Computed values

The reaction [C8H17S]* + HfCl4 → Cl* + [C8H17S]HfCl3 at a full inhibitor layer of 1-octanethiol (bound by OctSH → C8H17S* + ½ H2; 6.1 per nm²), less one molecule per cell, on clean Cu(111) (supercell area of 1.48 nm²) was studied in r²SCAN+rVV10 (remark: not checked against measurements; the separated products may be too high), where its overall energy change of reaction from isolated reactants to isolated products equals 1.39 eV.
Within rev-vdW-DF2//r²SCAN+rVV10, the reaction [C6H13S]* + HfCl4 → Cl* + [C6H13S]HfCl3 at a full inhibitor layer of hexanethiol (bound by HexSH + OH* → C6H13S* + H2O; 4.2 per nm²) on amorphous HfO2 with 6.7 OH per nm² (1.19 nm² cell) (remark: not checked against measurements; one patch of a glass that a learned potential made; other bonds change too; the separated products may be too high) is found to have an overall energy change of reaction from isolated reactants to isolated products of 0.41 eV.
Within rev-vdW-DF2//r²SCAN+rVV10, the reaction O-H* + Ru(cymene)(chd) → O-Ru(cymene)(chd·H)* (Ru(cymene)(chd) = (1,3-cyclohexadiene)(p-cymene)ruthenium) on amorphous TiO2 surface with an OH density of 4.1 nm⁻² (supercell area of 1.46 nm²) (remark: not checked against measurements; one patch of a glass that a learned potential made) is found to have a reaction energy from the separated reactants to the adsorbed products of -1.55 eV.
Within rev-vdW-DF2, loss of one F atom from adsorbed AlH3F to the surface, forming AlH3* and F*, on Al-terminated Al3Ta(110) (remark: this method puts whole depositions too far uphill) is found to have a ΔE_rxn (species adsorbed separately) of 0.02 eV.
Within optB88-vdW//rev-vdW-DF2, the surface reaction WBr₅(ads) + SiH₃(ads) → WBr₄(ads) + SiH₃Br(ads) on W(110) (remark: this method puts whole depositions too far uphill) is found to have a ΔE_rxn (species adsorbed separately) of -0.08 eV.
Within r²SCAN+rVV10//rev-vdW-DF2, CCCC(a) → CCC(a) + C(a), RhAl(110), Al/Rh termination (remark: not checked against measurements) is found to have a ΔE_rxn (species adsorbed separately) of 1.48 eV.
the surface reaction C2H5_ads → CH3_ads + CH2_ads on NbSi2(10-12), Si termination was studied in r²SCAN+rVV10//rev-vdW-DF2 (remark: not checked against measurements), where its ΔE_rxn (species adsorbed separately) equals -0.28 eV.
Within HSE06-D3(BJ)//r²SCAN+rVV10, the reaction GeH2(g) → GeH2* (addition to dangling bonds; the Ge atom bridges the two sites) at two bonded surface atoms (bare Si and bare Si) on otherwise H-covered Si(110) (1.25 nm² cell) (remark: not checked against measurements) is found to have a reaction energy relative to the separated reactants of -2.86 eV.
Within optB88-vdW//r²SCAN+rVV10, the reaction Ru(tmm)(CO)3 → Ru(tmm)(CO)2* + CO* (Ru(tmm)(CO)3 = tricarbonyl(trimethylenemethane)ruthenium) at a full inhibitor layer of 3-hexyne (bound by hexyne → C6H9* + H*; 2.6 per nm²), less one molecule per cell, on bare (001) face of TiSi2 in the C54 structure (Strukturbericht notation) (supercell area of 1.57 nm²) (remark: not checked against measurements; other bonds change too; the slab has a lower form) is found to have a reaction energy from the separated reactants to the adsorbed products of -1.57 eV.
Within RPBE//rev-vdW-DF2, loss of one H atom from adsorbed SiH2I to the surface, forming SiHI* and H*, on Si-terminated Mo5Si3(110) (remark: not checked against measurements) is found to have a ΔE_rxn (species adsorbed separately) of -0.08 eV.
Within PBE0-D3(BJ) on r²SCAN+rVV10 geometries, the reaction Si-N + H2S → Si-SH + H-N of one molecule with one Si-N bond in hydrogenated amorphous silicon nitride (SiN:H) with 20% H (modelled as Si44N62H26) (at one 1.77 Å bond picked as typical, with the attacked Si bonded to 1 H and 3 N, and the leaving N to 3 Si at angles of 106° and 126° to the bond) (remark: the same calculation in r2SCAN+rVV10 missed its lab check on reaction energies; the glass is a bond-switching model; other bonds change too) is found to have an energy of reaction from the separated gas molecule and glass, negative when energetically favored of 1.64 eV.
the elementary step CH3OH* + * → CH3* + OH* on Mo(111) was studied in r²SCAN+rVV10//rev-vdW-DF2 (remark: not checked against measurements), where its ΔE_rxn (species adsorbed separately) equals -1.74 eV.
Within optB88-vdW//rev-vdW-DF2, the elementary step RuH(PF2)2(PF3)* + * → RuH(PF2)2* + PF3* on Ru(0001) (remark: this method puts whole depositions too far uphill) is found to have a ΔE_rxn (species adsorbed separately) of 0.08 eV.
cyclo[CCCHCHCHCH]_ads → cyclo[CCCCHCHCH]_ads + H_ads at the rhodium (211) surface was studied in r²SCAN+rVV10//rev-vdW-DF2 (remark: not checked against measurements; the slab's lower magnetic state isn't used), where its ΔE_rxn (species adsorbed separately) equals 0.26 eV.
The reaction Si-C + HBr → Si-Br + H-C of one molecule with one Si-C bond in amorphous SiCN:H dielectric whose H atomic fraction is 39% (represented by Si36N22C28H54) (mean value for 3 representative bonds) was studied in r²SCAN on r²SCAN+rVV10 geometries (remark: the same calculation in r2SCAN+rVV10 missed its lab check on reaction energies; the glass is a bond-switching model; many such bonds gave no path), where its energy of reaction from the separated gas molecule and glass, negative when energetically favored equals 0.80 eV.
the dissociation of adsorbed CH2CHCH(CH2)O into adsorbed CH2CHCHCH2 and O on Ir(111) was studied in optB88-vdW//rev-vdW-DF2 (remark: not checked against measurements), where its ΔE_rxn (species adsorbed separately) equals -0.39 eV.
the reaction IrCl(CO)3* + Si* → Ir(CO)3* + SiCl* on Si-terminated IrSi(011) (axes b < a < c) was studied in optB88-vdW//rev-vdW-DF2 (remark: this method puts whole depositions too far uphill), where its ΔE_rxn (species adsorbed separately) equals -0.51 eV.
Within r²SCAN+rVV10//rev-vdW-DF2, loss of one I atom from adsorbed SiF2I2 to the surface, forming SiF2I* and I*, on Si-terminated CoSi2(111) (remark: not checked against measurements) is found to have a ΔE_rxn (species adsorbed separately) of -1.60 eV.
Within rev-vdW-DF2 on r²SCAN+rVV10 geometries, the reaction Si-Si + H2O → Si-OH + H-Si of one molecule with one Si-Si bond in amorphous SiO_x network with stoichiometry x = 1.75 (represented by Si40O70) (lowest obtained in a survey of bonds of the same type) (remark: the same calculation in r2SCAN+rVV10 missed its lab check on reaction energies; the glass is a bond-switching model) is found to have an energy of reaction from the separated gas molecule and glass, negative when energetically favored of -0.35 eV.
Within optB88-vdW//rev-vdW-DF2, the dissociation of adsorbed CH2CHCO into adsorbed CHCHCO and H on Co(0001) (remark: not checked against measurements) is found to have a ΔE_rxn (species adsorbed separately) of -0.08 eV.
Within r²SCAN+rVV10//rev-vdW-DF2, the surface reaction Al(CH3)2_ads → Al(CH3)_ads + CH3_ads on Al3Ti(110), Al termination (remark: this method puts whole depositions too far uphill) is found to have a ΔE_rxn (species adsorbed separately) of 0.09 eV.
Within optB88-vdW//r²SCAN+rVV10, the reaction hexyne → C6H9* + H* (by C-H scission; hexyne = 3-hexyne) on clean Pt(111) (supercell area of 1.07 nm²) (remark: not checked against measurements; its electronic state is in doubt) is found to have an energy of the adsorbed products relative to the separated reactants, with surface annealing of -2.60 eV.
Within HSE06-D3(BJ)//r²SCAN+rVV10, the reaction Zn(CH3)2(g) → ZnCH3* + CH3* (dissociative adsorption) at the two atoms of one dimer (bare As and bare As) on c(4×4)β reconstruction of clean GaAs(001) (middle dimer in its block, cell area 1.28 nm²) (remark: not checked against measurements; other bonds change too) is found to have a reaction energy relative to the separated reactants of -1.37 eV.
Within RPBE//r²SCAN+rVV10, the reaction Zn (adatom) + Ga (top layer) → Zn (top layer) + Ga (adatom) (an adatom's exchange into the top layer) on clean (110) face of GaAs (surface supercell of 1.35 nm²) (remark: not checked against measurements) is found to have a reaction energy of 0.15 eV.